Simulation summary

α-elemental nitrogen [Pa-3] by r2SCAN+D3(BJ) (remark: doubtful) -> hole conductivity effective mass (directional harmonic mean) 7.535 m0
C25H23NSe [C2] by r2SCAN+D3(BJ) -> hole conductivity effective mass (directional harmonic mean) 3.596 m0
Hg3Be2S5 [R3m], -1% uniaxial strain along [0001] by DFT (r2SCAN) -> hole conductivity effective mass (directional harmonic mean) 0.289 m0, strain energy per atom 0.807 meV per atom, uniaxial tensile stress (negative in compression) -1.207 GPa
Al2 S1 Se2 [I41md], -2.4% uniaxial strain along [110] by DFT (PBEsol) -> hole conductivity effective mass (directional harmonic mean) 0.549 m0, strain energy per atom 0.358 meV per atom, uniaxial tensile stress (negative in compression) -0.169 GPa